Simulation summary

* A15 Nb3Sn [Pm-3n], Mg substituting for Nb, 1 in 24: r2SCAN near-Fermi-level density of states (DOS, window half-width ≈ 0.4 eV) 0.917 states/eV per atom